{"formula": "HfZr2N3", "sg": "I4/mmm, tetragonal", "xc": "SevenNet-l3i5 (machine-learned potential)", "B0 [GPa]": 247}
{"formula": "Pb4SSeTe2", "sg": "R3m", "xc": "SevenNet-l3i5 (machine-learned potential)", "B0 [GPa]": 43}
{"formula": "ordered Si0.375Ge0.625", "sg": "P-43m, cubic", "xc": "LDA", "B0 [GPa]": 83}
{"formula": "AlB5N6", "sg": "P-62m, hexagonal", "xc": "rVV10", "B0 [GPa]": 124}
{"formula": "ZrSiO4", "sg": "Cmmm, orthorhombic", "xc": "SevenNet-l3i5 (machine-learned potential)", "B0 [GPa]": 247, "expt.": "ZrSiO4 (zircon, I41/amd): bulk modulus = 227.9 GPa (single crystal, 298 K, adiabatic, nonmetamict)"}
{"formula": "AlInGa4As6", "sg": "C222", "xc": "PET-MAD-S 1.6 (machine-learned potential)", "B0 [GPa]": 62}
{"formula": "Al6AsP5", "sg": "P31m, trigonal", "xc": "PBE", "B0 [GPa]": 80}
{"formula": "MoW2Se3Te3", "sg": "Cm", "xc": "PET-OMat-S+D3(BJ) (machine-learned potential)", "B0 [GPa]": 56}
{"formula": "Au3CuSn4", "sg": "C2/m, monoclinic", "xc": "MACE-MPA-0 (machine-learned potential)", "B0 [GPa]": 73}
{"formula": "InGa2Al3P3As3", "sg": "Cm, monoclinic", "xc": "PBEsol", "B0 [GPa]": 75}
{"formula": "Au3AsS3", "sg": "R3c", "xc": "PBEsol", "B0 [GPa]": 36}
{"formula": "Na2TaSbO6", "sg": "P21/c", "xc": "SevenNet-0 (machine-learned potential)", "B0 [GPa]": 125}